Computed values

compound	space group	system	theory	remark	result
Al₃IrTiW	Amm2, orthorhombic	-	SevenNet-0 (machine-learned potential)	-	lowest zone-centre optic mode frequency (negative when imaginary) 66.21 cm^-1
LaRu2GeP	I4mm	-1% biaxial strain in the (001) plane	HSE06	-	lowest zone-centre optic mode frequency (negative when imaginary) 120.3 cm^-1
Hf4C	Pm-3m	-	HSE06	-	lowest zone-centre optic mode frequency (negative when imaginary) -70.19 cm^-1
MnRhSiTi	F4̄3m, cubic	-	HSEsol	-	lowest zone-centre optic mode frequency (negative when imaginary) 286.6 cm^-1
O₁₂Pb₅Sn₃	P1, triclinic	-0.5% biaxial strain in the (001) plane	r2SCAN	-	lowest zone-centre optic mode frequency (negative when imaginary) 45.37 cm^-1
AsLa₂O₂	I4/mmm, tetragonal	-	SevenNet-l3i5 (machine-learned potential)	-	lowest zone-centre optic mode frequency (negative when imaginary) 84.05 cm^-1
CGe₂Si₅	I4̄2m, tetragonal	-	AM05	-	lowest zone-centre optic mode frequency (negative when imaginary) 135.6 cm^-1
AsBSi₂	I4̄2d, tetragonal	-	HSE06	-	lowest zone-centre optic mode frequency (negative when imaginary) 157.3 cm^-1
Sr2AgAuO4	C2/m	-	LDA	-	lowest zone-centre optic mode frequency (negative when imaginary) 61.42 cm^-1
InN₂Sc	R3̄m, rhombohedral	-	LDA	-	lowest zone-centre optic mode frequency (negative when imaginary) 105.4 cm^-1
CaSe₂Sn	R3̄m, rhombohedral	-	PBEsol	-	lowest zone-centre optic mode frequency (negative when imaginary) 67.86 cm^-1
Fe₂Pt	Fd3̄m, cubic	-	PET-OMat-S (machine-learned potential)	-	lowest zone-centre optic mode frequency (negative when imaginary) 105.5 cm^-1
In₃Ni₂Zr	P6/mmm, hexagonal	-	PBEsol	doubtful: two programs disagree under PBEsol	lowest zone-centre optic mode frequency (negative when imaginary) -69.03 cm^-1
Sc4MgAg	P4/mmm	-	MACE-MPA-0 (machine-learned potential)	-	lowest zone-centre optic mode frequency (negative when imaginary) 80.37 cm^-1
CoTiW₂	Imm2, orthorhombic	-	PBEsol	-	lowest zone-centre optic mode frequency (negative when imaginary) 112.5 cm^-1
InOTi₂	P6₃/mmc, hexagonal	-	PBEsol	-	lowest zone-centre optic mode frequency (negative when imaginary) 64.64 cm^-1
CaCuO2	P4/mmm	+2% uniaxial strain along [100]	SevenNet-0 (machine-learned potential)	-	lowest zone-centre optic mode frequency (negative when imaginary) 107.6 cm^-1
GaAl2Sb3	P3m1	at 6 GPa	PBEsol	-	lowest zone-centre optic mode frequency (negative when imaginary) 34.54 cm^-1; orientation-averaged phonon thermal conductivity at 300 K 19.48 W/(m·K); κph(300 K) perpendicular to the c axis 19.81 W/(m·K); lattice thermal conductivity κL along c at 300 K 18.84 W/(m·K); directionally averaged lattice thermal conductivity at 300 K without isotope scattering 19.86 W/(m·K)
Ga₂O₄Sr	C2, monoclinic	-	MACE-MPA-0 (machine-learned potential)	-	lowest zone-centre optic mode frequency (negative when imaginary) 43.53 cm^-1
HfO₆SiSn₂	R3, rhombohedral	-	rVV10	-	lowest zone-centre optic mode frequency (negative when imaginary) 109.2 cm^-1
RhPt3Zn4	P4/mmm	-	HSEsol	-	lowest zone-centre optic mode frequency (negative when imaginary) 78.45 cm^-1
TaPt	Cmcm	-	PET-OMat-S (machine-learned potential)	-	lowest zone-centre optic mode frequency (negative when imaginary) 76.87 cm^-1
MoZn₆Zr	P4/mmm, tetragonal	-	HISS	-	lowest zone-centre optic mode frequency (negative when imaginary) -57.52 cm^-1
Co₂MnPd	P4mm, tetragonal	at 3 GPa	PET-OMat-S (machine-learned potential)	-	lowest zone-centre optic mode frequency (negative when imaginary) 115.0 cm^-1